First-principles data

* MgCdZn4Se6 in Cm, no. 8: HSE06 calculated minimum direct band gap 2.392 eV
* NiCu2Mn2O6 in R3, no. 146: PBEsol V/N 9.6 A^3/atom